Simulation summary

Formula; System; Functional; Remark; Result
MoF6 adsorbed on Si-terminated Mo3Si(110) precovered with 14.8 H per nm²; surface cell area 1.35 nm²; rev-vdW-DF2; this method missed its lab check on clean surfaces; "adsorption energy ΔE_ads (exothermic negative) -1.85 eV; weakening of adsorption relative to the clean surface (positive if weaker) 0.12 eV"
Si(111) with singly terminated top-layer atoms (7.8 per nm² carrying Br instead of H, any others keeping H); recoil ejection of SiBr from the surface, SiBr with 3 Si-Si bonds to the surface given 16.16 eV of translational energy straight out along the normal, its Si starting 2.23 Å under the highest atom, single run in a 1.15 nm² cell at 0 K; r2SCAN molecular dynamics; -; displacement of the most displaced slab atom as the departing SiBr clears the surface 0.50 angstrom
Al1 N1; Sc_Al-Ca_Al pair, charge 0, spin 1/2, about C1 symmetry, nucleus: Sc with 5 N at 2.01 to 2.88 Å, part of the defect, 4.0 Å from the atom with the most spin; r2SCAN on HSE06 geometries; -; Voronoi atomic spin population ρ 0.001 electrons
amorphous Ga-Zn-O with Ga:Zn = 5:1; "Ga atom (with a share of the trapped electrons; neighbours O at 1.89, 1.98 and 2.00 Å; nearest metal Zn at 2.54 Å; 2.34 Å from the defect) at interstitial H (charge -1; as a hydroxyl; nearest metals Zn at 2.3 Å, Ga at 2.3 Å, Ga at 2.4 Å, Ga at 2.7 Å and Ga at 3.0 Å)"; r²SCAN; "such values missed their lab check; a learned potential made the glass; metals trap two of the electrons; includes a lasting rearrangement of the glass"; "⁷¹Ga quadrupole coupling constant (C_Q) 42.3 MHz; asymmetry ηQ of the quadrupole coupling tensor 0.23"
gas-phase ligand exchange Ir(acac)3 + BH3 → IrH(acac)2 + BH2OC(CH3)(CHC(CH3)(O)); acac: acetylacetonate; r2SCAN-D4//ωB97X-D3(BJ); not checked against measurements; enthalpy change at 298 K from the separated reactants to the singlet activated complex of step 2 of 2 -39.5 kJ mol⁻¹
substitutional F on the O site in amorphous Ga-Zn-O (Ga:Zn = 1:2); mean value over the sites; HSE06 (relaxed in HSE06); "a learned potential made the glass; not checked against measurements"; "energy change on filling the oxygen vacancy from ½F2 (charge 0 before and +1 after, Fermi level at the conduction band edge, negative if favourable) -4.06 eV; energy change on filling the oxygen vacancy from ½F2 (charge +2 before and +1 after, Fermi level at the conduction band edge, negative if favourable) -5.06 eV"
O_i near the SiO2/4H-SiC(11-20) interface; 3.5 Å from interface 1 on the a-SiO2 side, q = +1: 1 O + 1 Si neighbours, q = -2: 2 Si neighbours; HISS; "one site in one model; the defect moves or rebonds away from this site; not converged with the cell's size; its depth differs with its charge; the same calculation in HSE06 missed its lab check"; effective correlation energy U (negative for negative-U behavior), charge state -1 -0.86 eV
HfO2 (amorphous) on WSe2 (monolayer); "O atom (bonded to 1 Se at 1.72 Å and 1 Hf at 2.12 Å with an angle of 155°; 0.0 Å from the defect's centre; 0.3 Å into the amorphous HfO2 from the interface) at an O dangling bond (backed by one Hf) (charge +1; 0.3 Å into the amorphous HfO2 from the interface) in a stack"; HSE06 ΔSCF on HSE06+D3(BJ) geometries; "atoms' shifts narrowly missed their lab check; one small model of the interface; includes a wider rearrangement of the stack; atoms move off their sites"; O 1s binding energy shift relative to the average inside the defect-free amorphous HfO2 0.39 eV
gas-phase ligand-exchange reaction MoO2(C2H5)Br + Zn(C2H5)2 → MoO2(C2H5)2 + Zn(C2H5)Br; -; ωB97X-D3(BJ); -; "reaction entropy change ΔS at 298 K and a pressure of 1 bar -12.1 J/(mol K); ZPE correction to ΔH_rxn 0.2 kJ mol⁻¹"
2H-MoTe2; Ar_i center; DD-RSH-CAM; this charge state isn't settled; nearest-neighbour distance dNN of Ar (neighbour: Te), charge 0 2.96 angstrom
aqueous conversion of [VO2(C2H4O2)(H2O)3]⁺ and C2H4O2 into [VO2(C2H4O2)2(H2O)2]⁺ and H2O; ligand, in any protonation state: acetate; ωB97M-V/SMD//B3LYP-D4 with no outer waters; not checked against measurements, and ωB97M-V/SMD's mean absolute error on binding constants is 9.3 log units; "decimal logarithm of the equilibrium constant K at 25 °C -2.5; standard Gibbs free energy change for the reaction at 25 °C 14.4 kJ mol⁻¹"
initially clean TiO2-ended tetragonal SrTiO3(001) slab in which 7.4 O nm⁻² have each been replaced by 2 F; removal of one surface atom as SrF2(g), 1.21 nm² surface cell; rev-vdW-DF2//r2SCAN+rVV10; "not checked against measurements; a rebuilt layer, which a real surface needn't reach; an upper bound; the slab may be too thin"; lowest-energy removal cost among the sites examined, any ligands taken off the surface 4.05 eV